Computed values

crystal & space group & system & method & electronic density of states near the Fermi level (within about 0.2 eV) [states/eV per atom] \\
\hline
fcc Ca & Fm-3m & at 4 GPa & DFT-PBE & 1.101 \\